Calculated properties

* melt-quenched amorphous InGaZnO4 (quench rate 3 K/ps), O atom (bonded to 1 In, 1 Ga and 1 Zn; 2.65 Å from the defect) at an O vacancy holding two H (charge +2; as one H on metal and a hydroxyl; the missing O was bonded to 1 In, 1 Ga and 2 Zn; nearest metals Ga at 1.9 Å, Zn at 2.1 Å, Zn at 2.5 Å, In at 2.6 Å and Ga at 3.5 Å): LAK on r2SCAN geometries (remark: such values missed their lab check; a learned potential made the glass; includes a lasting rearrangement of the glass) quadrupole coupling C_Q of ¹⁷O 5.90 MHz
* amorphous Ga2O3, O atom (bonded to 4 Ga; to 3 Ga without the defect; 2.13 Å from the defect) at an O vacancy (charge +2; the missing O was bonded to 3 Ga; nearest metals Ga at 1.8 Å, Ga at 2.2 Å, Ga at 2.4 Å, Ga at 2.4 Å and Ga at 3.2 Å): HSE06 on r2SCAN geometries (remark: such values missed their lab check; a learned potential made the glass; includes a lasting rearrangement of the glass) quadrupole coupling C_Q of ¹⁷O -3.64 MHz
* amorphous In-Ga-Zn oxide (In:Ga:Zn = 2:1:1), O atom (neighbours Zn at 1.92 Å (which has 3 O), In at 2.10 Å (5 O), In at 2.12 Å (6 O); 2.68 Å from the defect) at interstitial H (charge -1; as H on metal; nearest metals Zn at 1.7 Å, Zn at 1.7 Å, In at 2.5 Å, Ga at 3.0 Å and Zn at 3.2 Å): HSE06 on r2SCAN geometries (remark: such values missed their lab check; a learned potential made the glass; usually not the lowest form at this charge) quadrupole coupling C_Q of ¹⁷O 4.99 MHz, field-gradient asymmetry η 0.52
* amorphous indium gallium zinc oxide with an atomic ratio of In:Ga:Zn = 1:1:4, O atom (bonded to 4 Zn; 3.60 Å from the defect) at interstitial H (charge +1; as a hydroxyl; nearest metals Ga at 2.5 Å, Zn at 2.5 Å, Zn at 2.5 Å, Zn at 2.6 Å and Zn at 2.9 Å): HSE06 on r2SCAN geometries (remark: such values missed their lab check; a learned potential made the glass) quadrupole coupling C_Q of ¹⁷O 1.35 MHz